DFT results

cesium chromium triiodide (CsCrI₃) [C2/c, No. 15] was studied in HSE06, where its calculated least direct gap equals 2.30 eV.
Within r²SCAN, half-Heusler BiNiY is found to have a calculated least direct gap of 0.89 eV.
cesium sulfide (Cs₂S) [Fm-3m, No. 225] was studied in HSE06, where its calculated least direct gap equals 3.47 eV.
Ga₂MgTe₄ [P-42m, No. 111] was studied in HSE06, where its calculated least direct gap equals 1.48 eV.